Compound	Symmetry	Case	Method	Result
orthorhombic Ga3AlBi3N	Pmm2	-	HSEsol	density of states within about 0.2 eV of the Fermi energy 0.236 states/eV per atom
RhSn2	I4/mcm	+2% biaxial strain in the (001) plane	r²SCAN+D3(BJ)	density of states within about 0.2 eV of the Fermi energy 0.360 states/eV per atom; mean in-plane stress (negative in compression) 4.815 GPa
rhombohedral Cd4ZnSe5	R-3m	fixed Mg4ZnSe5 cell	DFT (LDA)	density of states within about 0.2 eV of the Fermi energy 0.301 states/eV per atom
CoPtNiSi3	R3m	-	DFT (PBEsol)	density of states within about 0.2 eV of the Fermi energy 0.516 states/eV per atom; modulus of rigidity (Hill average) 40.27 GPa; modulus of elasticity (Hill average) 112.7 GPa; C11 234.8 GPa; C12 157.9 GPa; C13 164.1 GPa
tetragonal Zr2AuZn	P4/mmm	-	DFT (r2SCAN)	density of states within about 0.2 eV of the Fermi energy 0.937 states/eV per atom; mean Fermi speed 3.667 10⁵ m/s
trigonal BaLaPd2Sb2	P-3m1	-	vdW-DF	density of states within about 0.2 eV of the Fermi energy 0.498 states/eV per atom
hexagonal HfCu2	P6/mmm	(0001) plane strained biaxially by +1.5%	DFT (PBEsol)	density of states within about 0.2 eV of the Fermi energy 0.531 states/eV per atom; mean Fermi speed 4.479 10⁵ m/s; mean in-plane stress (negative in compression) 3.295 GPa
trigonal RuCo2Ag	P3m1	-	optB86b-vdW	density of states within about 0.2 eV of the Fermi energy 0.953 states/eV per atom; mean Fermi speed 3.147 10⁵ m/s; degree of spin polarisation around EF -5.01 %; largest atomic spin magnetic moment 1.677 Bohr magnetons
trigonal WTi2S5Te	P3m1	fixed WMo2S5Te cell	r²SCAN+D3(BJ)	density of states within about 0.2 eV of the Fermi energy 0.387 states/eV per atom; degree of spin polarisation around EF 35.16 %; largest atomic spin magnetic moment 0.489 Bohr magnetons
orthorhombic LaIrPt	Imma	fixed LaIrNi cell	BLYP	density of states within about 0.2 eV of the Fermi energy 0.616 states/eV per atom
BaZnSi3	I4mm	-	DFT (PBEsol)	density of states within about 0.2 eV of the Fermi energy 0.316 states/eV per atom; direction-averaged Drude plasma frequency 5.877 eV; ωp (basal plane) 6.988 eV; ρ × λ (directional average) 13.99 10⁻¹⁶ Ω m²; resistivity–mean free path product in the basal plane 10.24 10⁻¹⁶ Ω m²
cubic NiCo3	Pm-3m	-	r²SCAN+SOC	density of states within about 0.2 eV of the Fermi energy 0.758 states/eV per atom; largest atomic spin magnetic moment 1.922 Bohr magnetons; largest single-atom μ_orb (magnitude) 0.072 Bohr magnetons
tetragonal MgRhCu2	I-4m2	fixed MgAgCu2 cell	DFT (r2SCAN)	density of states within about 0.2 eV of the Fermi energy 0.548 states/eV per atom; mean Fermi speed 4.625 10⁵ m/s; direction-averaged Drude plasma frequency 5.046 eV; ωp (basal plane) 4.885 eV; unscreened plasma frequency along c 5.354 eV; ρ × λ (directional average) 10.41 10⁻¹⁶ Ω m²
orthorhombic NbIrAgPt	Pmmm	-	WC	density of states within about 0.2 eV of the Fermi energy 1.050 states/eV per atom; mean Fermi speed 2.930 10⁵ m/s
cubic PdCu4Bi	F-43m	fixed PdCu4Sb cell	DFT (PBEsol)	density of states within about 0.2 eV of the Fermi energy 0.382 states/eV per atom
orthorhombic ZrHfN2	Pmmn	-	rSCAN	density of states within about 0.2 eV of the Fermi energy 0.296 states/eV per atom
BaZrP2	R-3m	-	DFT (PBEsol)	density of states within about 0.2 eV of the Fermi energy 0.196 states/eV per atom; mean Fermi speed 5.452 10⁵ m/s; modulus of rigidity (Hill average) 44.66 GPa; modulus of elasticity (Hill average) 112.2 GPa; C11 123.8 GPa; C12 36.87 GPa
monoclinic Ta2Nb7	C2/m	-	DFT (r2SCAN)	density of states within about 0.2 eV of the Fermi energy 1.396 states/eV per atom
tetragonal Fe4Al3	I4/mmm	+3% strain applied along the [001] axis	DFT (LDA)	density of states within about 0.2 eV of the Fermi energy 0.739 states/eV per atom; degree of spin polarisation around EF -14.91 %; largest atomic spin magnetic moment 2.027 Bohr magnetons
rhombohedral BaSrPdSi	R3m	-	DFT (r2SCAN)	density of states within about 0.2 eV of the Fermi energy 0.609 states/eV per atom; direction-averaged Drude plasma frequency 2.648 eV; ωp (basal plane) 3.175 eV; unscreened plasma frequency along c 0.932 eV; ρ × λ (directional average) 32.78 10⁻¹⁶ Ω m²; resistivity–mean free path product in the basal plane 23.97 10⁻¹⁶ Ω m²
hexagonal Zr3Bi	P63/mmc	-	MS1	density of states within about 0.2 eV of the Fermi energy 1.188 states/eV per atom
InGa3Sb2As2	P3m1	-	DFT (LDA)	density of states within about 0.2 eV of the Fermi energy 0.037 states/eV per atom
tetragonal KPt2As2	I4/mmm	-	DFT (r2SCAN)	density of states within about 0.2 eV of the Fermi energy 0.434 states/eV per atom; direction-averaged Drude plasma frequency 5.155 eV; ωp (basal plane) 6.243 eV; unscreened plasma frequency along c 1.325 eV; ρ × λ (directional average) 13.85 10⁻¹⁶ Ω m²; resistivity–mean free path product in the basal plane 9.450 10⁻¹⁶ Ω m²
tetragonal Fe4PdPt3	I4/mmm	-	DFT (r2SCAN)	density of states within about 0.2 eV of the Fermi energy 0.593 states/eV per atom; degree of spin polarisation around EF -58.87 %; largest atomic spin magnetic moment 3.288 Bohr magnetons